DFT results

Task: estimate the HSE06 on r2SCAN geometries result for a Ga atom (neighbours O at 1.84, 1.84, 1.87 and 1.87 Å; nearest metal Ga at 2.92 Å; 2.0 Å from the defect) at an O vacancy (charge +2; the missing O was bonded to 3 Ga; nearest metals Ga at 1.8 Å, Ga at 2.0 Å, Ga at 2.4 Å, Ga at 3.2 Å and Ga at 3.2 Å) in a-GaZnO (Ga:Zn = 5:1) (remark: such values missed their lab check; a learned potential made the glass).
Answer: quadrupole interaction constant C_Q of the ⁷¹Ga nucleus 28.3 MHz and η_Q 0.28